[r2SCAN] Th2YS in R3m: average volume per atom = 28.4 Å3/atom